## GaN (space group P63mc, No. 186), substitutional Ca on the Ga site at a perfect basal ⟨a⟩ screw dislocation, Burgers vector 1/3⟨11-20⟩, line along ⟨11-20⟩, core structure: shuffle set, in the middle of a six-membered ring, one defect per 12.7 Å of line
r2SCAN results
remark: this method missed its lab check in Si
E_b to the dislocation (E_b > 0 attractive), E_F − E_VBM = 0.16 eV: 1.97 eV
E_b to the dislocation (E_b > 0 attractive), E_F − E_VBM = 2.15 eV: 1.77 eV

## wurtzite AlN co-doped with Mg (6.25% of cation sites) and Mo (2.08% of cation sites), stress-free, single Al44Mg3MoN48 special quasirandom structure, collective polarization reversal through the hexagonal-BN-like intermediate
r²SCAN+rVV10 results
cell volume per cation at the saddle point: 19.96 Å3
c/a ratio at the saddle point: 1.308
calculated energy band gap (at the transition state): 0.72 eV

## amorphous In-Ga-Zn oxide (In:Ga:Zn = 2:3:1), O atom (bonded to 1 In, 1 Ga and 1 Zn; 3.11 Å from the defect) at an O vacancy holding two H (charge 0; as two H on metals; the missing O was bonded to 1 In, 2 Ga and 1 Zn; nearest metals Ga at 2.0 Å, Ga at 2.2 Å, In at 2.3 Å, Zn at 2.8 Å and Ga at 3.4 Å)
HSE06 on r²SCAN geometries results
remark: such values missed their lab check; a learned potential made the glass
C_Q(¹⁷O): 4.66 MHz

## wurtzite ZnO, Mo_Zn, charge state +2, 2 unpaired electrons, free-carrier scattering neglected, defect concentration 1 × 10²⁰ cm⁻³
r²SCAN + T-matrix and Boltzmann transport results
remark: this method missed its lab check on dopants that give free carriers; the defect's scattering is probably a little low; leaves out scattering by the defect's spin or reorientation; rough, as an atom is too loosely held to be harmonic; its structure depends on the supercell's size
defect contribution to the mean phonon scattering rate at 1.5 THz: 88 ns⁻¹
defect contribution to the mean phonon scattering rate at 2 THz: 27 ns⁻¹
defect contribution to the mean phonon scattering rate at 3 THz: 61 ns⁻¹
defect contribution to the mean phonon scattering rate at 4 THz: 60 ns⁻¹

## amorphous In-Ga-Zn oxide (In:Ga:Zn = 2:1:2), O atom (bonded to 2 In and 1 Zn; to 2 In, 1 Ga and 1 Zn without the defect; 3.52 Å from the defect) at interstitial H (charge +1; as a hydroxyl; nearest metals In at 2.6 Å, In at 2.7 Å, Ga at 2.7 Å, In at 2.8 Å and In at 3.0 Å)
r2SCAN results
remark: such values missed their lab check; a learned potential made the glass
C_Q(¹⁷O): 3.70 MHz
EFG tensor asymmetry: 0.79

## rutile SnO2 (space group P42/mnm, No. 136), Be_i, ground-state configuration along the migration path
PBEsol results
remark: not checked against measurements
defect relaxation volume in charge state +2 at E_F = E_VBM: 3.4 Å3
relaxation volume for q = +2, E_F at the CBM: 20.6 Å3

## Co (space group Fm-3m, No. 225), kink in the close-packed A ledge with a square microfacet on the (111) surface plane, stepped and kinked (9 7 13) surface, not reconstructed, inter-kink distance = 6.1 Å, terrace width = 8.2 Å, at the Co site coordinated by 7 atoms within 2.94 Å
PBEsol results
outward relaxation perpendicular to the vicinal surface relative to the bulk-terminated position: -0.12 angstrom
mean bond strain with respect to the bulk crystal: -2.1 %
ε_d − E_F (occupied states only): -2.04 eV
atomic moment μ_at: 1.82 Bohr magnetons

## interstitial H near the GeO2/Ge(110) interface, 7.7 Å into Ge, measured from interface 1, 2 Ge bonds (q = +1), 1 Ge bonds (q = -1)
TASK results
remark: one site in one model; a metastable level in HSE06; its depth differs with its charge; the same calculation in HSE06 missed its lab check
(0/-1) charge transition level above the Ge VBM: 0.02 eV